Simulation summary

compound, symmetry, functional, result
AgCd26Se26At, R3m, HSEsol, formation energy -0.70 eV per atom
ordered Ge0.25Si0.75(10-10) surface, "P-3m1, trigonal", r2SCAN meta-GGA, E_vac − E_F 4.74 eV
Ni6LiI12Br, "R-3, rhombohedral", HSE06 hybrid DFT, theoretical minimum direct energy gap 2.02 eV
SnThYBaNS, "P4/nmm, tetragonal", r2SCAN+rVV10, ρ_calc 6.37 g/cc; energy above the convex hull of competing phases 94 meV atom⁻¹; cohesive energy 5.70 eV per atom; N(E_F) 0.22 per eV per atom
Ti6Pd2Cu2La2Sr13O35, "Cm, monoclinic", HSE06 hybrid DFT, theoretical bandgap energy 2.25 eV
AlTcTi2, "Pmma, orthorhombic", DFT (PBEsol), G 77 GPa; elastic modulus (E) 199 GPa
TiBe2O4(21-31) surface, "R-3, rhombohedral", r2SCAN meta-GGA, specific surface energy 1.10 J m-2
Ba2K2O3(0001) surface, "R-3m, rhombohedral", r2SCAN+rVV10, semilocal IP 1.28 eV; χ (semilocal DFT) -1.55 eV